Calculated properties

ordered W0.5Mo0.5S2 (Amm2, #38) by HSE06 with spin–orbit coupling => σaa/τ at zero doping and T = 900 K 0.0010 ×10¹⁸ per Ω m s, σb/τ (undoped, 900 K) 0.00057 ×10¹⁸ per Ω m s, ratio of c-axis electrical conductivity to relaxation time at 900 K without doping 0.00094 ×10¹⁸ per Ω m s